DFT results

Formula  Space group  Case  Functional  Workfunction [eV]
Hf4C2AsSe  P-6m2  (11-20) surface, 6.8 Å film  v2-sregTM  3.94
Ta2MoMn  P4/mmm  (110) surface, 6.6 Å film  HSEsol  4.80